Computed values

We ran r2SCAN on interstitial F at the θ-CuAl$_{2}$ (112)[1-10] symmetric tilt grain boundary (1.21 solute atoms per nm²) (remark: not checked against measurements; may include another fault beside the boundary; a lower structure may exist) and found that its minimum E$_{seg}$ with respect to an equivalent bulk CuAl$_{2}$ site (negative if bound) is -0.37 eV.